Calculated properties

Q: What does HSE06 ΔSCF on r2SCAN+rVV10 geometries give for a surface Hf atom (bonded to 5 O and N, and to O of the adsorbate; 1.2 Å below the adsorbate-free surface's top heavy atom; one of 2 alike) beside reacted HCOOH (split into CHO2 (on Hf) and H (on N)) on aminated m-HfO2(001) with 3.8 bridging NH2/nm² and 3.8 bridging OH/nm² (0.95 nm⁻² coverage) (remark: its lab check passed, but had no case like this; the surface is metastable, as it has a lower form; other products may be lower; less sure for a transition metal in a compound)?
A: The hafnium 4f7/2 core-electron binding energy shift (ΔCEBE) from the same level in the substrate is -0.01 eV.